Calculated properties

## AgTlS in Pnma, (010) slab, 8.7 Å film
DFT (LDA) results
electron affinity: 4.07 eV

## InAl3AsSb3 in P1
DFT-r2SCAN results
lattice parameter a: 4.343 Å
cell parameter along the b axis: 7.510 Å
length of lattice vector c: 7.534 Å

## FeCo4Ni3 in Pm
DFT-PBEsol results
total magnetic moment per atom: 1.34 Bohr magnetons per atom

## Ag3SiF7 in Cm, Au substituting for Ag (3-fold site), 1 in 9
DFT-HSE06 results
remark: doubtful: it includes the strain energy of another functional's geometry
energy of substitution: 1.26 eV

## HgGeF6 in R-3, Hg-site Ag, 1 in 4
DFT-r2SCAN results
lattice parameter a: 5.090 Å
length of lattice vector c: 14.18 Å
⟨d_NN⟩ (dopant site, 6-fold coordination): 2.237 Å
ΔV/V (per-atom volumes): -1.061 %

## Sc2Ge in P4/nmm
DFT-PBEsol results
C33: 209.2 GPa
C44: 54.77 GPa
polycrystalline Poisson's ratio ν (Hill average): 0.234
polycrystalline P-wave velocity: 5.872 km s⁻¹
shear sound speed (polycrystalline): 3.462 km s⁻¹
Debye temperature Θ_D from the average sound velocity: 420.8 K

## PdZn8 in I4/mmm, neutral missing Zn atom (next to 2 Pd and 10 Zn), 27-atom cell, Zn-rich
PET-OMat-S (machine-learned potential) results
E_f: 0.41 eV

## SnZnO2 in Pm
DFT-PBEsol results
volume: 14.8 Å3/atom